Computed values

SrCa3Mg6Ga2 (space group R3m) by DFT-LDA → volume per atom 24.7 Å³ per atom